Calculated properties

[DFT (r2SCAN)] Ir-Ti-Ga compound Ir2TiGa (I4/mmm): elastic constant (C11) = 370 GPa, elastic constant (C12) = 201 GPa, elastic constant (C13) = 188 GPa, elastic constant (C33) = 376 GPa, elastic constant (C44) = 120 GPa, elastic constant (C66) = 183 GPa